formula, space group, system, functional, result
SnAuAg, "R3m, No. 160", using the AgInSn cell parameters, r²SCAN, density of states within about 0.2 eV of the Fermi energy 0.318 states/eV per atom; avg. Fermi velocity v_F 8.498 10⁵ m/s
zirconium disilicide (ZrSi2), "Fddd, No. 70", using the TiSi2 cell parameters, GGA-PBE, density of states within about 0.2 eV of the Fermi energy 0.310 states/eV per atom